DFT results

* mercury selenide (HgSe₂) in Pa-3: LDA (VWN) mean density of states in a window of roughly ±0.4 eV centred on E_F 0.247 states/eV per atom
* lutetium platinum phosphide (LuPt₄P₂) in P4₂/mnm: SCAN mean density of states in a window of roughly ±0.4 eV centred on E_F 0.289 states/eV per atom
* Ni-Ti compound NiTi in I4/mmm: PBEsol mean density of states in a window of roughly ±0.4 eV centred on E_F 1.194 states/eV per atom, spin polarisation of the electronic states near the Fermi level -0.43 %, largest local magnetic moment (spin contribution) 0.079 Bohr magnetons, total energy with respect to the P21/m structure 36.53 meV atom⁻¹
* Nb₂Hf₃Se₈Te₂ in P3m1, same cell size and shape as Hf₃V₂Se₈Te₂: r²SCAN+rVV10 mean density of states in a window of roughly ±0.4 eV centred on E_F 0.373 states/eV per atom
* Ba-In-Al-Bi compound Ba₁₀InAl₁₀Bi in Pmm2, +2.4% biaxial strain in (001), no Poisson relaxation: PBEsol mean density of states in a window of roughly ±0.4 eV centred on E_F 0.538 states/eV per atom, elastic strain energy 8.573 meV atom⁻¹, average of the two in-plane principal stresses (tension taken as positive) 1.708 GPa
* PtGe (platinum monogermanide) in P2₁3: WC mean density of states in a window of roughly ±0.4 eV centred on E_F 0.306 states/eV per atom
* MoW₃S₄Te₄ in Pm, uniaxial ε_[010] = +3%, ε_⊥ = 0: r²SCAN+D3(BJ) mean density of states in a window of roughly ±0.4 eV centred on E_F 0.267 states/eV per atom, elastic strain energy 8.908 meV atom⁻¹, σ (uniaxial, tension positive) 4.162 GPa
* tin zirconium niobium sulfide (SnZrNb₂S₈) in P3m1: PBE+D3(BJ) mean density of states in a window of roughly ±0.4 eV centred on E_F 0.342 states/eV per atom
* titanium platinum silicide (Ti₃PtSi₄) in P2₁/m, uniaxial ε_[100] = +2.4%, ε_⊥ = 0: PBEsol mean density of states in a window of roughly ±0.4 eV centred on E_F 0.533 states/eV per atom
* niobium zirconium oxide (Nb₂Zr₃O₁₀) in R-3m, under 2 GPa pressure: PW91 (remark: doubtful) mean density of states in a window of roughly ±0.4 eV centred on E_F 0.495 states/eV per atom
* Ir-Ni-Cu compound IrNi₂Cu in Pmmm: SCAN mean density of states in a window of roughly ±0.4 eV centred on E_F 1.172 states/eV per atom, spin polarisation of the electronic states near the Fermi level -14.70 %, largest local magnetic moment (spin contribution) 0.421 Bohr magnetons
* EuBi3 in P4/mmm, -0.75% biaxial strain in the (001) plane: PBEsol mean density of states in a window of roughly ±0.4 eV centred on E_F 1.131 states/eV per atom, largest local magnetic moment (spin contribution) 6.795 Bohr magnetons
* Ta3AlC2 in P63/mmc, -1.2% biaxial strain in the (10-10) plane: r2SCAN mean density of states in a window of roughly ±0.4 eV centred on E_F 0.171 states/eV per atom, elastic strain energy 6.037 meV atom⁻¹, average of the two in-plane principal stresses (tension taken as positive) -6.213 GPa
* Si₈C₅Ge₃ in Pm, under 20 GPa pressure: PBEsol mean density of states in a window of roughly ±0.4 eV centred on E_F 0.178 states/eV per atom
* Mg-Ni-Cd-Zn compound Mg₂NiCd₂Zn in F222: SCAN mean density of states in a window of roughly ±0.4 eV centred on E_F 0.295 states/eV per atom
* HfTi2W3N6 in P3m1: PBE mean density of states in a window of roughly ±0.4 eV centred on E_F 0.377 states/eV per atom
* tungsten molybdenum oxide (WMoO₄) in Pnc2, same cell size and shape as WTiO₄: PBEsol mean density of states in a window of roughly ±0.4 eV centred on E_F 0.396 states/eV per atom
* cobalt nickel silicide (Co₃Ni₂Si₁₀) in Immm: LDA mean density of states in a window of roughly ±0.4 eV centred on E_F 0.212 states/eV per atom
* titanium aluminum carbide (Ti₃Al₃C₅) in P6₃/mmc: PBE mean density of states in a window of roughly ±0.4 eV centred on E_F 0.135 states/eV per atom
* ZnAsS in Pnma: r2SCAN mean density of states in a window of roughly ±0.4 eV centred on E_F 0.172 states/eV per atom
* Mo₂W₂GeSi₇ in P4mm, +1.2% (001) biaxial strain: PBEsol mean density of states in a window of roughly ±0.4 eV centred on E_F 0.124 states/eV per atom
* ZrNbO4 in P21: PBE (remark: doubtful) mean density of states in a window of roughly ±0.4 eV centred on E_F 0.397 states/eV per atom
* InB5P2Sb4 in P3m1, on the lattice of InB5As2Sb4: WC mean density of states in a window of roughly ±0.4 eV centred on E_F 0.081 states/eV per atom
* Zr₂CN in Pm: SCAN mean density of states in a window of roughly ±0.4 eV centred on E_F 0.332 states/eV per atom
* Au-Cu-Sn compound Au₂CuSn₃ in P6₃/mmc: TPSS mean density of states in a window of roughly ±0.4 eV centred on E_F 0.343 states/eV per atom
* IrNi4Si10 in Immm: PBEsol mean density of states in a window of roughly ±0.4 eV centred on E_F 0.234 states/eV per atom
* NiCo2S4 in Fd-3m, +1.5% biaxial strain in the (001) plane, other dimensions held: PBEsol mean density of states in a window of roughly ±0.4 eV centred on E_F 0.556 states/eV per atom, elastic strain energy 6.143 meV atom⁻¹, average of the two in-plane principal stresses (tension taken as positive) 4.732 GPa
* niobium molybdenum nitride (NbMo₇N₈) in P3m1, under uniaxial strain of -3% in the [0001] direction: PBE mean density of states in a window of roughly ±0.4 eV centred on E_F 0.422 states/eV per atom, elastic strain energy 17.29 meV atom⁻¹, σ (uniaxial, tension positive) -17.53 GPa
* Mo₃TiSe₄Te₄ in Pm: rev-vdW-DF2 mean density of states in a window of roughly ±0.4 eV centred on E_F 0.501 states/eV per atom
* Nb4AlTe8 in F-43m, +3% biaxial strain in the (111) plane: r2SCAN mean density of states in a window of roughly ±0.4 eV centred on E_F 0.484 states/eV per atom
* hafnium zirconium titanium silicide (Hf₃ZrTi₄Si₈) in Pm: PBE (remark: doubtful: the average over energy may be far from the value at the Fermi level itself, and can even change the other way) mean density of states in a window of roughly ±0.4 eV centred on E_F 0.366 states/eV per atom
* hafnium aluminum carbide (Hf₃Al₃C₅) in P6₃/mmc, +0.5% (0001) biaxial strain: r2SCAN mean density of states in a window of roughly ±0.4 eV centred on E_F 0.076 states/eV per atom